Computed values

Calculations on Ag on Zr's site in monoclinic ZrO2 (P21/c) (charge +2, spin 1/2, about C1 symmetry, nucleus: Ag with 6 O at 1.96 to 2.10 Å, part of the defect, 2.87 Å from the atom with the most spin) with r2SCAN on HSE06 geometries (remark: transition-metal guests' couplings missed their lab check; a lower, rearranged state exists) yield an isotropic ¹⁰⁷Ag hf constant of 2.65 MHz and an anisotropic ¹⁰⁷Ag hyperfine constant b (A$_∥$ = a + 2b) of -0.20 MHz.